First-principles data

acetylacetonate adlayer on the Al/Ru-terminated RuAl(110) slab, 1.77 nm² cell, acac: acetylacetonate
functional: RPBE//rev-vdW-DF2
remark: not checked against measurements; a forced packing, past saturation
mean formation energy per adsorbate (3.9 per nm², against CH4(g), H2O(g) and H2(g)): 7.45 eV